Computed values

Q: What does GGA-PBEsol give for the band of the Si-Si stretch of SiH2 bonded to two Si (mixed with the Si-Si stretch of SiH3 bonded to Si; motion of the slab's own bonds; one mode per cell) at the reacting site after the step Si2H6(g) → Si2H5* + H* (at an adatom and the nearest rest atom (bare Si and bare Si)) on clean Si(111)-2×2 with adatoms (1.5 nm² cell) (remark: the product may have lower forms)?
A: The mean length of the stretching bonds is 2.346 Å.

Task: estimate the PBEsol on rescaled r2SCAN geometries result for a free-standing [100] nanowire (d = 1.23 nm) of Ir (space group Fm3̄m, No. 225) (32-atom repeat unit).
Answer: density of states at the Fermi level 1.25 states/(eV atom)

Task: estimate the ωB97M-V/C-PCM//B3LYP-D4 result for F⁻-induced Ge–Si bond scission in the SiGe model cluster GeH(SiH₃)F-SiH₃ in water (3 additional explicit water molecules, 1 M etchant, associative mechanism) (remark: this method missed its lab check; the change with temperature is unreliable; ωB97M-V's barriers for Ge and SiGe are far above those from measured etch rates).
Answer: log10 of the Eyring rate per bond in s⁻¹ (80 °C, 1 mol/L of etchant) -8.9

Q: What does HSE06 ΔSCF on r2SCAN+rVV10 geometries give for an Al atom (bonded to 2 C and Cl) of gaseous chlorodimethylaluminium (AlMe2Cl) (in the isolated-molecule limit) (remark: its lab check passed, but lacked some of these elements; its calibration, in a metal, may not carry over)?
A: The core-level Al 2p3/2 binding energy (from the vacuum level, calibrated to one measured line) is 80.43 eV.

Q: What does HSE06 on r2SCAN geometries give for an O atom (bonded to 1 In and 2 Ga at 1.87 to 2.09 Å) in amorphous In-Ga-Zn oxide (In:Ga:Zn = 1:2:1) (defect-free, quenched sample 3) (remark: such values missed their lab check; a learned potential made the glass)?
A: The quadrupole coupling C_Q of ¹⁷O is 5.19 MHz.

Task: estimate the scalar-relativistic PBE0 result for an isolated He⁰–Hf⁰ atom pair (lowest potential curve found, separated-atom asymptote set to zero) (remark: not checked against measurements).
Answer: interaction energy (0.1 Å apart) 8957.7 eV, interaction energy (0.125 Å apart) 6135.8 eV, interaction energy (0.15 Å apart) 4400.4 eV, interaction energy (0.2 Å apart) 2448.0 eV, interaction energy (0.25 Å apart) 1479.4 eV and interaction energy (0.3 Å apart) 959.9 eV

Task: estimate the r2SCAN + T-matrix and Boltzmann transport result for Sn replacing As (Sn_As) in zinc-blende InAs (space group F4̄3m, No. 216) (net charge -1 per defect, number density 1 x 10^20/cm^3, scattering by free charge carriers excluded) (remark: this method missed its lab check on dopants that give free carriers; the defect's scattering is probably a little low; the host's gap nearly or wholly closes in this functional).
Answer: mean phonon-defect scattering rate from the force-constant change alone (0.5 THz) 0.035 ns⁻¹, mean phonon-defect scattering rate from the force-constant change alone (1 THz) 1.3 ns⁻¹, mean phonon-defect scattering rate from the force-constant change alone (1.5 THz) 55 ns⁻¹ and mean phonon-defect scattering rate from the force-constant change alone (2 THz) 28 ns⁻¹

Q: What does scalar-relativistic Hartree-Fock give for an isolated Cu⁰–Nb⁰ atom pair (lowest potential curve found, separated-atom asymptote set to zero) (remark: not checked against measurements)?
A: The interaction energy (0.3 Å apart) is 7680.0 eV, the interaction energy (0.35 Å apart) is 5155.9 eV, the interaction energy (0.4 Å apart) is 3589.2 eV, the interaction energy (0.45 Å apart) is 2551.7 eV, the interaction energy (0.5 Å apart) is 1868.1 eV and the interaction energy (0.6 Å apart) is 1028.0 eV.

Q: What does r²SCAN give for an O atom (bonded to 2 In and 1 Zn; to 2 In, 1 Ga and 1 Zn without the defect; 2.40 Å from the defect) at an O vacancy holding two H (charge 0; as two H on metals; the missing O was bonded to 2 In and 2 Ga; nearest metals Ga at 1.7 Å, Ga at 2.2 Å, In at 2.4 Å, In at 2.4 Å and Zn at 3.6 Å) in amorphous In-Ga-Zn oxide (In:Ga:Zn = 4:2:3) (remark: such values missed their lab check; a learned potential made the glass)?
A: The quadrupole coupling C_Q of ¹⁷O is 4.17 MHz and the field-gradient asymmetry η is 0.60.

Task: estimate the G0W0@r2SCAN + r2SCAN relaxation energies result for Si on O's site in HfZrO4 (space group Cmmm) (on the 4g site with 1 Hf + 2 Zr neighbours at a mean 2.10 Å) (remark: an unsure finite-size correction; the host's gap may be too narrow; not converged with the cell's size; not checked against measurements).
Answer: transition level above valence band (+6/+4) 2.96 eV

Q: What does r2SCAN ΔSCF give for an O atom (of a hydroxyl; neighbours Ga at 1.88 Å (which has 4 O), In at 2.24 Å (6 O), Zn at 2.25 Å (5 O); H at 1.001 Å; 1.0 Å from the defect) at interstitial H (charge +1; as a hydroxyl; nearest metals Ga at 2.3 Å, Ga at 2.7 Å, Zn at 2.7 Å, In at 2.8 Å and Zn at 3.0 Å) in amorphous InGaZnO4 (cooled at 270 K/ps) (remark: a learned potential made the glass; without the cell's charged background, about 0.2 eV higher per unit of positive charge)?
A: The core-level O 1s binding-energy shift (relative to its element's mean in the defect-free film) is 2.20 eV.

Task: estimate the PBEsol on rescaled r2SCAN geometries result for a freestanding 1.09 nm thick membrane with (111) surface orientation, made of RuSi (space group Pm3̄m, No. 221) (13 atomic layers, Si-terminated on both sides, T = 300 K, transport along [101̄]) (remark: not checked against measurements).
Answer: ballistic conductance per width 7.09 G₀/nm, ballistic conductance per cross-sectional area 0.503 ×10¹⁵ S/m², ratio to the bulk's ballistic conductance per area 1.11 and ratio to the bulk's conductivity (at the same constant relaxation time) 0.813

Task: estimate the ωB97X-D3(BJ) result for the gas-phase reaction Si(CH3)3(N(CH3)2) + cyclo[OSiH2OSiH2OSiH2] → Si(CH3)3(OSiH2OSiH2OSiH2N(CH3)2) (second reactant: a molecular model of a siloxane ring of three Si; surface modeled: silica).
Answer: Si-N distance (broken bond, in the product) 4.55 Å, Si-N Mayer bond order (broken bond, in the product) 0.00, Si-O distance (new bond in the product) 1.66 Å, Si-O Mayer bond order (new bond in the product) 1.03, Si-N distance (new bond in the product) 1.71 Å and Si-N Mayer bond order (new bond in the product) 1.12

Q: What does PBEsol (partly with r2SCAN force constants) + T-matrix and Boltzmann transport give for Al replacing Zn (Al_Zn) in wurtzite ZnO (q = +1, defect density 1×10²⁰ cm⁻³, without phonon-carrier scattering, orientational average) (remark: the same calculation in r2SCAN missed its lab check on dopants that give free carriers; the defect's scattering is probably a little low)?
A: The lattice thermal conductivity at 200 K is 61.9 W/(m K), the lattice thermal conductivity at 400 K is 27.9 W/(m K) and the lattice thermal conductivity at 600 K is 17.2 W/(m K).

Q: What does ωB97M-V//PBE0-D3(BJ) give for the gas-phase reaction Hf(iPr)4 → HfH(iPr)3 + propene (remark: not checked against measurements)?
A: The reaction enthalpy at 298 K is 108.2 kJ/mol, the Gibbs energy of reaction at 298 K and 1 bar is 57 kJ/mol, the Gibbs energy of reaction at 500 K and 1 bar is 19 kJ/mol and the Gibbs energy of reaction at 700 K and 1 bar is -18 kJ/mol.

Task: estimate the RPBE on rescaled r2SCAN geometries result for a free-standing 0.48 nm thick (100) film of W (space group Im-3m) (3 atomic layers) (remark: this method missed its lab check on elements' work functions).
Answer: work function 3.94 eV

Q: What does r²SCAN give for Au replacing Al (Au_Al) in zinc-blende AlAs (remark: this charge state isn't settled)?
A: The Bader charge of the Au atom (defect charge 0) is -0.22 e.

Q: What does r2SCAN ΔSCF give for a Zn atom (with a share of the trapped electrons; neighbours O at 2.02, 2.03 and 2.10 Å; nearest metal Ga at 2.52 Å; 1.68 Å from the defect) at an O vacancy (charge 0; the missing O was bonded to 1 Ga and 2 Zn; nearest metals Ga at 1.6 Å, Zn at 1.7 Å, Zn at 2.4 Å, Zn at 2.8 Å and Zn at 2.8 Å) in gallium zinc oxide (amorphous, 1 Ga per 5 Zn) (remark: not checked against measurements; a learned potential made the glass)?
A: The core-level Zn 2p binding-energy shift (relative to its element's mean in the defect-free film) is -0.43 eV.

Task: estimate the PBE0-D3(BJ)//ωB97X-D3(BJ) result for the reactant adduct of the vapor-phase abstraction step MoF₅ + H → MoF₄ + HF (triplet spin state) (remark: not checked against measurements).
Answer: enthalpy at 298 K relative to the separated reactants 0.6 kJ/mol

Q: What does LDA give for polar orthorhombic (Pca21) Hf₀.₅Zr₀.₅O₂ with Gd on 6.25% of the cation sites and F on 3.12% of the anion sites (stress-free, one Hf₁₅Zr₁₅Gd₂O₆₂F₂ SQS, homogeneous ferroelectric reversal, oxygen shifting across the cation planes via the Pbcm phase) (remark: not checked against measurements)?
A: The switching barrier is 138.4 meV per formula unit, the energy of the reversed state relative to the start, with the dopants left in place is 0.9 meV per formula unit and the spontaneous polarization (half the charge switched along c) is 64.8 μC/cm².

Q: What does CCSD(T)//ωB97X-D3(BJ) give for the loss of Cl⁻ from GeCl(OH)₂ on gas-phase electron attachment to leave neutral Ge(OH)₂ (remark: not checked against measurements)?
A: The thermochemical threshold energy at 0 K is -1.74 eV.

Q: What does r²SCAN give for polar orthorhombic (Pca21) HfO2 with uncompensated vacancies on 1.56% of the O sites ((001) film at 0% biaxial strain, Hf32O63 cell) (remark: not checked against measurements)?
A: The lattice constant a is 5.244 Å, the lattice constant b is 5.029 Å and the lattice constant c is 5.051 Å.

Task: estimate the rev-vdW-DF2//r2SCAN+rVV10 result for the reaction InMe3 → InMe2* + Me* (dissociative adsorption) on bare α-Al2O3(0001) (periodic cell with a 1.37 nm² cross section) (remark: not checked against measurements; other bonds change too).
Answer: reaction energy (from the separated reactants to the product) -2.40 eV

Q: What does RPBE + a Boltzmann size-effect model give for L10 CuAu (space group P4/mmm, No. 123) ((100) surface orientation, in-plane transport direction orthogonal to [010], no grain boundaries, purely diffuse surface scattering) (remark: not checked against measurements; its bulk resistivity comes from a calculation that missed its lab check; the lattice has imaginary phonons at 295 K in one or more functionals)?
A: The thin-film resistivity at 295 K (5 nm thick) is 14.8 μΩ cm, the thin-film resistivity at 295 K (10 nm thick) is 9.39 μΩ cm and the thin-film resistivity at 295 K (20 nm thick) is 6.43 μΩ cm.